Simulation summary

When CdSiAs2 (space group R3m) is calculated with DFT-PBEsol, the density of states within about 0.2 eV of the Fermi level is 0.294 states/eV per atom.
When CsCl-type RuSi (space group Pm-3m) (+1% (001) biaxial strain) is calculated with DFT-PBEsol, the lowest optical phonon at the zone centre (negative if imaginary) is 227.5 cm⁻¹.
We ran DFT-PBE on NiAgIn4 (space group I422) (+1% (001) biaxial strain) and found that its strain normal to the (001) plane is -0.870 %.
We ran PBE0 on YSc4N5 (space group C2/m) (+1% (001) biaxial strain) and found that its computed band gap is 1.6 eV.